Calculated properties

Q: What does PBE0-D3(BJ)//ωB97X-D3(BJ) give for the gas-phase dissociative ionization e⁻ + MoCl4(OMe) → MoCl4 + OCH3⁺ (rearranged) + 2 e⁻ (remark: not checked against measurements)?
A: The thermochemical threshold at 0 K is 9.48 eV.

Q: What does ωB97M-V//ωB97X-D3(BJ) give for O⁻ production by DEA to gas-phase RuOBr2 with RuBr2 as the neutral fragment (remark: not checked against measurements; unsure, as CCSD(T) disagrees; a ground state's spin is unsure)?
A: The thermochemical threshold at 0 K is 2.62 eV.

Q: What does r2SCAN-D4//ωB97X-D3(BJ) give for the gas-phase dissociative ionization e⁻ + SeHPh → SePh + H⁺ + 2 e⁻ (remark: not checked against measurements)?
A: The thermochemical threshold at 0 K is 16.59 eV.

Task: estimate the PBE0-D3(BJ)//ωB97X-D3(BJ) result for dissociative electron attachment to gas-phase Se(SiH3)2 producing Se(SiH3)⁻ and SiH3 (remark: not checked against measurements).
Answer: thermochemical threshold at 0 K 0.61 eV

Task: estimate the CCSD(T)//ωB97X-D3(BJ) result for the gas-phase dissociative electron attachment e⁻ + Zr(vinyl)Cl3 → ZrCl3 + C2H3⁻ (remark: not checked against measurements).
Answer: thermochemical threshold at 0 K 2.73 eV

Q: What does B2GP-PLYP-D3(BJ)//ωB97X-D3(BJ) give for the gas-phase dissociative electron attachment e⁻ + Si(CH2tBu)Cl3 → SiCl3 + CH2tBu⁻ (remark: not checked against measurements)?
A: The thermochemical threshold at 0 K is 3.78 eV.

Task: estimate the B2GP-PLYP-D3(BJ)//ωB97X-D3(BJ) result for the gas-phase ion-pair formation e⁻ + ZnCpEt → ZnCp⁻ + C2H5⁺ + e⁻ (remark: not checked against measurements).
Answer: thermochemical threshold at 0 K 8.96 eV

Task: estimate the CCSD(T)//ωB97X-D3(BJ) result for the reaction ReOF3(g) + e⁻ → ReF3⁻(g) + O(g) (remark: not checked against measurements).
Answer: thermochemical threshold at 0 K 4.23 eV